- RuSi4P4 [P1]: r²SCAN distance to the next valence band 0.19 eV
- NbW4 [C2/m]: r²SCAN shear modulus 134 GPa, Young's modulus 348 GPa, Poisson ratio 0.30, density 16.9 g/cm³, hydrostatic bulk modulus 289 GPa, universal anisotropy index 0.09
- CaGa2S4 [Cccm]: r2SCAN + SOC r2SCAN gap with the coupling 3.06 eV; vs experiment: CaGa2S4 (orthorhombic, Fddd): band gap 4.2 eV
- Sc5HfAl6 [Immm]: r²SCAN mean Bader charge (Sc) 1.27 e, mean Bader charge (Hf) 0.54 e, mean Bader charge (Al) -1.15 e
- CdMn3I8 [R-3m]: r2SCAN+U+rVV10 energy above hull 2 meV/atom, density 5.18 g/cm³, formation energy with spin-orbit coupling -0.794 eV/atom
- Mg2Ir2P [P4/mbm]: r²SCAN permittivity at 633 nm (ε1) 7.4, permittivity at 633 nm (ε2) 8.0
- Tl2ZnSnBr6 [R-3]: r2SCAN+rVV10 mean Bader charge (Tl) 0.73 e, mean Bader charge (Zn) 1.08 e, mean Bader charge (Sn) 1.22 e, mean Bader charge (Br) -0.63 e
- Am2CmN3 [P-3m1]: r²SCAN nearest neighbours (Am–N) 2.50 Å, nearest neighbours (Cm–N) 2.51 Å
- InVSe2 [Cm]: r2SCAN+rVV10 band centre from the valence band top (filled shells, Se 4p) -3.33 eV
- Pt2CuGe [P4/mmm]: r²SCAN absorption of a small sphere in water (400 to 700 nm) 12 μm²/μm³, absorption of a small sphere in water (700 to 1350 nm) 6.3 μm²/μm³
- Ho2OsGe2 [C2/m]: r²SCAN bulk modulus 114 GPa
- Yb4Rh7As6 [Im-3m]: r²SCAN density 10.7 g/cm³